{"formula": "orthorhombic Ga1 Rh1 Zr1", "sg": "Pnma, #62", "xc": "SevenNet-l3i5 (machine-learned potential)", "E_form [eV atom⁻¹]": -0.81}
{"formula": "rhombohedral Mo1 Pd1", "sg": "R-3m, #166", "xc": "r2SCAN", "average DOS within approximately ±0.2 eV of the Fermi level [states/eV per atom]": 0.999, "average Fermi velocity [10⁵ m/s]": 5.629, "E − E(Pmma) [meV per atom]": 128.8}